Calculations on the reaction SnClI(g) + e⁻ → SnCl⁺(g) + I(g) + 2e⁻ with CCSD(T)//ωB97X-D3(BJ) (remark: not checked against measurements) yield a 0 K thermochemical limit for the reaction of 9.81 eV.
Calculations on dissociative electron capture by gaseous ZnBrI to give ZnI⁻ and atomic bromine with B2GP-PLYP-D3(BJ)//ωB97X-D3(BJ) (remark: not checked against measurements) yield a 0 K thermochemical limit for the reaction of 1.46 eV.
Calculations on the gas-phase dissociative electron attachment e⁻ + OsMe3 → OsMe2⁻ + CH3 with B2GP-PLYP-D3(BJ)//ωB97X-D3(BJ) (remark: not checked against measurements) yield a 0 K thermochemical limit for the reaction of 1.60 eV.
With PBE0-D3(BJ)//ωB97X-D3(BJ), we obtain for the gas-phase dissociative ionization e⁻ + Ta(OEt)5 → Ta(OEt)4⁺ + OEt + 2 e⁻ (remark: not checked against measurements; a structure keeps a stray imaginary mode) a 0 K thermochemical limit for the reaction of 8.51 eV.
With PBE0-D3(BJ)//ωB97X-D3(BJ), we obtain for the gas-phase ion-pair formation e⁻ + SiH2(NMe2)2 → SiH(NMe2)2⁺ + H⁻ + e⁻ (remark: not checked against measurements) a 0 K thermochemical limit for the reaction of 8.64 eV.
With ωB97M-V//ωB97X-D3(BJ), we obtain for the electron-induced cleavage of a free W(CO)(NH3) molecule into neutral W(NH3), the CO⁺ fragment ion and 2 outgoing electrons (remark: not checked against measurements) a 0 K thermochemical limit for the reaction of 15.66 eV.
Calculations on the gas-phase EI fragmentation PH2(CF3) + e⁻ → [PH(CF3)]⁺ (rearrangement ion) + H + 2e⁻ with ωB97M-V//ωB97X-D3(BJ) (remark: not checked against measurements) yield a 0 K thermochemical limit for the reaction of 11.76 eV.
With r2SCAN-D4//ωB97X-D3(BJ), we obtain for the reaction MgClI(g) + e⁻ → MgI⁺(g) + Cl(g) + 2e⁻ (remark: not checked against measurements) a 0 K thermochemical limit for the reaction of 12.18 eV.
Calculations on the gas-phase EI fragmentation C2F5COF + e⁻ → [CF2CF2CFO]⁺ (rearrangement ion) + F + 2e⁻ (parent molecule: pentafluoropropionyl fluoride) with PBE0-D3(BJ)//ωB97X-D3(BJ) yield a 0 K thermochemical limit for the reaction of 13.93 eV.
Calculations on dissociative electron attachment to gas-phase ReO2Cl2 yielding Cl⁻ and ReO2Cl with ωB97M-V//ωB97X-D3(BJ) (remark: not checked against measurements) yield a 0 K thermochemical limit for the reaction of -0.44 eV.
Calculations on the gas-phase ion-pair formation e⁻ + Si(NC4H8) → Si⁻ + NC4H8⁺ (rearranged) + e⁻ (ligand: pyrrolidino) with CCSD(T)//ωB97X-D3(BJ) (remark: not checked against measurements) yield a 0 K thermochemical limit for the reaction of 7.71 eV.
Calculations on the gas-phase dissociative ionization e⁻ + ZnHCl → ZnCl + H⁺ + 2 e⁻ with CCSD(T)//ωB97X-D3(BJ) (remark: not checked against measurements) yield a 0 K thermochemical limit for the reaction of 17.04 eV.
With ωB97M-V//ωB97X-D3(BJ), we obtain for the gas-phase ion-pair formation e⁻ + PH(iPr) → PH⁻ + iPr⁺ + e⁻ (remark: not checked against measurements) a 0 K thermochemical limit for the reaction of 8.91 eV.
Calculations on the gas-phase dissociative ionization e⁻ + GeF4(NHMe2) → GeF3(NHMe2)⁺ + F + 2 e⁻ with r2SCAN-D4//ωB97X-D3(BJ) (remark: not checked against measurements) yield a 0 K thermochemical limit for the reaction of 11.84 eV.
Calculations on the gas-phase dissociative ionization e⁻ + FeCp(SiH3)(CO)2 → FeCp(SiH3)(CO) + CO⁺ + 2 e⁻ with PBE0-D3(BJ)//ωB97X-D3(BJ) (remark: not checked against measurements; the double hybrid and the other functionals disagree) yield a 0 K thermochemical limit for the reaction of 15.82 eV.
With B2GP-PLYP-D3(BJ)//ωB97X-D3(BJ), we obtain for the gas-phase ion-pair formation e⁻ + MoOCl4 → MoOCl3⁺ + Cl⁻ + e⁻ (remark: not checked against measurements) a 0 K thermochemical limit for the reaction of 7.11 eV.